Computed values

A Zn atom (bonded to 4 O at 1.91 to 2.00 Å) in non-crystalline InGaZnO₄ formed by cooling at 270 kelvin per picosecond (defect-free, quenched sample 6) was studied in LAK on r2SCAN geometries (remark: such values missed their lab check; a learned potential made the glass), where its quadrupole coupling C_Q of ⁶⁷Zn equals -21.9 MHz.